Simulation summary

Q: What does r2SCAN+U give for Cu3CrF12 (R-3c)?
A: The total magnetic moment per atom is 0.44 μB per atom.

Q: What does PBE give for RbCuHfSe3 (Cmcm)?
A: The total magnetic moment per atom is 0.00 μB per atom.

Q: What does r2SCAN give for strontium carbonate (SrCO₃) (R32)?
A: The total magnetic moment per atom is 0.00 μB per atom.

Task: estimate the HSE06+D3 result for Al4O5Cl2 (Immm).
Answer: total magnetic moment per atom 0.00 μB per atom

Task: estimate the r2SCAN+U result for Mn₇Pr₈O₂₄ (P1̄) (remark: 4f moments left out).
Answer: total magnetic moment per atom 0.64 μB per atom

Q: What does r2SCAN give for Co₅Mg₃B₂ (Pbam)?
A: The total magnetic moment per atom is 0.00 μB per atom.

Task: estimate the r2SCAN result for Mn₂BaS₃ (Cmcm).
Answer: total magnetic moment per atom 0.00 μB per atom

Q: What does r2SCAN give for Ni₂LaH₇ (Amm2)?
A: The total magnetic moment per atom is 0.00 μB per atom.

Task: estimate the r2SCAN result for lead hexafluorozirconate (PbZrF₆) (Cmme).
Answer: total magnetic moment per atom 0.00 μB per atom

Q: What does r2SCAN+rVV10 give for potassium pentafluoroantimonate (K₂SbF₅) (Cmcm)?
A: The total magnetic moment per atom is 0.00 μB per atom.

Q: What does r2SCAN give for GaNiCuO₄ (Imma) (remark: the magnetic order is undecided)?
A: The total magnetic moment per atom is 0.00 μB per atom.

Task: estimate the r2SCAN result for Sb₂O₂S (I4/mmm).
Answer: total magnetic moment per atom 0.00 μB per atom

Q: What does r2SCAN give for CoZr₂Si₂ (C2/m)?
A: The total magnetic moment per atom is 0.00 μB per atom.

Task: estimate the r2SCAN result for Cu₉Cs₁₀Br₆Cl₁₄ (Immm) (remark: the magnetic order is undecided).
Answer: total magnetic moment per atom 0.03 μB per atom

Task: estimate the PBEsol result for barium rhodate (BaRhO₃) (Pm3̄m).
Answer: total magnetic moment per atom 0.24 μB per atom

Q: What does r2SCAN+rVV10 give for VYLi₂N₃ (C2/m)?
A: The total magnetic moment per atom is 0.00 μB per atom.

Q: What does r2SCAN give for HfCuF₆ (I4/mmm)?
A: The total magnetic moment per atom is 0.12 μB per atom.

Task: estimate the PBE result for Mn₂TeO₆ (P3̄1c).
Answer: total magnetic moment per atom 0.00 μB per atom

Q: What does r2SCAN+rVV10 give for Th3SbN3F3 (R3m)?
A: The total magnetic moment per atom is 0.00 μB per atom.

Task: estimate the r2SCAN result for FeRh3 (P63/mmc).
Answer: total magnetic moment per atom 0.00 μB per atom

Task: estimate the r2SCAN result for NiFe₃Ba₂As₄ (Ibam).
Answer: total magnetic moment per atom 0.00 μB per atom

Q: What does r2SCAN give for Ni₈ThSi₄B (I4/mcm)?
A: The total magnetic moment per atom is 0.00 μB per atom.

Q: What does r2SCAN give for ZnPtC₂N₂ (C2/c)?
A: The total magnetic moment per atom is 0.00 μB per atom.

Task: estimate the r2SCAN result for K2OsAs2 (Ibam).
Answer: total magnetic moment per atom 0.00 μB per atom

Q: What does r2SCAN give for Mn₂CoF₆ (P3̄1m)?
A: The total magnetic moment per atom is 0.00 μB per atom.

Task: estimate the r2SCAN result for elpasolite LuNaCs₂F₆.
Answer: total magnetic moment per atom 0.00 μB per atom

Q: What does PBE give for ferric oxychloride (FeOCl) (Pmmn)?
A: The total magnetic moment per atom is 0.00 μB per atom.

Q: What does r2SCAN give for Gd5Pb3 (P63/mcm)?
A: The total magnetic moment per atom is 4.76 μB per atom.

Task: estimate the r2SCAN result for OsCeB₄ (Cmmm).
Answer: total magnetic moment per atom 0.00 μB per atom

Task: estimate the r2SCAN result for CoKP (P4/nmm).
Answer: total magnetic moment per atom 0.00 μB per atom

Task: estimate the r2SCAN result for Ni₂YSi₃ (I4/mmm).
Answer: total magnetic moment per atom 0.00 μB per atom

Task: estimate the r2SCAN+rVV10 result for silicon monophosphide (SiP) (P6₃/mmc).
Answer: total magnetic moment per atom 0.00 μB per atom